formula & symmetry & functional & remark & Li2InCl3–Ag2InCl3 mixing energy (Immm endmembers as reference) [meV atom⁻¹] \\
\hline
LiAgInCl3 & Imm2 & DFT (r2SCAN) & doubtful: the cell and its end members may not have kept one structure & 4.643 \\
Li3AgIn2Cl6 & C2 & DFT (r2SCAN) & doubtful: the cell and its end members may not have kept one structure & 5.124 \\